Formula, Symmetry, Case, Theory, Result
ZrNbSe4, #119, uniaxial strain ε = -0.5% along [001], GGA-PBEsol, avg. transverse strain εT 0.026 %
ordered Sn0.75Ge0.25Se, #8, -, r2SCAN+rVV10, ρ_calc 4.940 g/cm^3; average nearest-neighbor distance 2.653 Å; unit cell dimension a 16.05 Å; b-axis lattice constant 3.825 Å; unit cell dimension c 11.41 Å; β angle of the conventional unit cell 134.4 °